Computed values

a-InGaZnO4 (cooling rate 270 K/ps), O atom (bonded to 1 In and 2 Ga; 3.67 Å from the defect) at an O vacancy (charge 0; the missing O was bonded to 1 Ga and 2 Zn; nearest metals Ga at 1.5 Å, Zn at 1.7 Å, Zn at 1.9 Å, Ga at 2.7 Å and Ga at 2.7 Å) / r²SCAN (remark: such values missed their lab check; a learned potential made the glass; includes a lasting rearrangement of the glass) / ¹⁷O NMR quadrupolar coupling parameter C_Q: 5.67 MHz / EFG asymmetry parameter η: 0.61